Computed values

We ran HSE06 on CeZnIn [P63/mmc] (+2.25% biaxial strain in (11-20), no Poisson relaxation) (remark: doubtful: the cells may be in different spin or electronic states, so their differences needn't come from the stated change) and found that its magnetic moment is 0.47 Bohr magnetons per atom. We ran HSE06 on Pt7In [Fm-3m] and found that its E_f is -0.26 eV atom⁻¹. We ran r²SCAN+D3(BJ) on tin monophosphide [R-3m] and found that its volume is 26.7 Å³/atom. We ran PBEsol on ZnSc2SnN4 [Pm] (at the lattice parameters of ZnGa2SnN4) and found that its hole conductivity effective mass (directional harmonic mean) is 1.093 m₀. When HfPtVS6 [P-31c] is calculated with PBEsol+DMFT, the largest paramagnetic-state d-shell local moment at long times is 1.137 μB, the largest instantaneous d-shell magnetic moment is 1.952 μB and the m*/m_band is 2.066. We ran optPBE-vdW on Sc5Rh4Cu [P4/mmm] (+1.5% [100]/[001] shear strain) and found that its electronic density of states near the Fermi level (within about 0.2 eV) is 0.455 states/eV per atom, its strain energy Es is 0.594 meV/atom and its τ_shear is 0.762 GPa. We ran GW (G0W0 from r²SCAN) on In3Ga4AlAs8 [Pm] (+1% biaxial strain in the (010) plane) and found that its calculated lowest direct band-gap energy E_dir is 0.592 eV. When AuSb [P21/m] is calculated with HSE06, the volume is 22.3 Å³/atom.